When the sulfur interstitial in V₈C₇ [P4₃32] is calculated with DFT (r2SCAN), the E_bind (single S interstitial) is -1.51 eV, the change in cell volume induced by one extra sulfur atom is 10.9 Å3 and the total magnetic moment of the cell with one extra S atom relative to the pristine cell is 0.00 μB. We ran DFT (r2SCAN) on the sulfur interstitial in Sc₂CuGa₈ [P4/mmm] (remark: with one Ga atom pushed out of its site, sensitive to the k-mesh, with the framework broken) and found that its E_bind (single S interstitial) is -0.58 eV. When the sulfur interstitial in Zr₈N₇ [C2/m] is calculated with DFT (r2SCAN), the E_bind (single S interstitial) is 1.03 eV, the change in cell volume induced by one extra sulfur atom is 11.4 Å3 and the total magnetic moment of the cell with one extra S atom relative to the pristine cell is 0.00 μB. When interstitial S in Hf4N3 [R3m] is calculated with DFT (r2SCAN), the E_bind (single S interstitial) is 1.63 eV, the change in cell volume induced by one extra sulfur atom is 12.8 Å3 and the total magnetic moment of the cell with one extra S atom relative to the pristine cell is -7.11 μB. When the sulfur interstitial in Nb₃SiC [Cmcm] is calculated with DFT (r2SCAN) (remark: with one C atom pushed out of its site, with the framework broken), the E_bind (single S interstitial) is -3.18 eV. When the sulfur interstitial in TaW [Cmmm] is calculated with DFT (r2SCAN), the E_bind (single S interstitial) is -1.57 eV, the change in cell volume induced by one extra sulfur atom is 18.7 Å3 and the total magnetic moment of the cell with one extra S atom relative to the pristine cell is 0.00 μB. We ran DFT (r2SCAN) on the sulfur interstitial in RhZn [Pm-3m] and found that its E_bind (single S interstitial) is -1.91 eV, its change in cell volume induced by one extra sulfur atom is 22.2 Å3 and its total magnetic moment of the cell with one extra S atom relative to the pristine cell is 0.00 μB. We ran r2SCAN+rVV10 on the sulfur interstitial in Cd₃Zn₂TeSe₄ [Imm2] and found that its E_bind (single S interstitial) is -1.03 eV, its change in cell volume induced by one extra sulfur atom is 15.6 Å3 and its total magnetic moment of the cell with one extra S atom relative to the pristine cell is 0.00 μB. When the sulfur interstitial in Hg₂ZnTe₃ [Cc] is calculated with r2SCAN+rVV10, the E_bind (single S interstitial) is -0.95 eV, the change in cell volume induced by one extra sulfur atom is 22.1 Å3 and the total magnetic moment of the cell with one extra S atom relative to the pristine cell is 0.00 μB. When the sulfur interstitial in Zr₂TiN₂ [C2/m] is calculated with DFT (r2SCAN) (remark: with one N atom pushed out of its site, with the framework broken), the E_bind (single S interstitial) is 0.76 eV. We ran DFT (r2SCAN) on the sulfur interstitial in Sc₅Si₃ [P6₃/mcm] and found that its E_bind (single S interstitial) is 3.72 eV, its change in cell volume induced by one extra sulfur atom is 10.0 Å3 and its total magnetic moment of the cell with one extra S atom relative to the pristine cell is 0.00 μB. We ran DFT (r2SCAN) on the sulfur interstitial in Zr₄AlC₂ [Cmcm] and found that its E_bind (single S interstitial) is 0.25 eV, its change in cell volume induced by one extra sulfur atom is 13.6 Å3 and its total magnetic moment of the cell with one extra S atom relative to the pristine cell is 0.00 μB. We ran r2SCAN+rVV10 on the sulfur interstitial in Pr₃Th₅As₈ [R-3m] (remark: sensitive to the k-mesh) and found that its E_bind (single S interstitial) is 0.00 eV. We ran DFT (r2SCAN) on a sulfur interstitial in monoclinic digallium trisulfide and found that its E_bind (single S interstitial) is -1.46 eV, its change in cell volume induced by one extra sulfur atom is 28.5 Å3 and its total magnetic moment of the cell with one extra S atom relative to the pristine cell is 0.00 μB.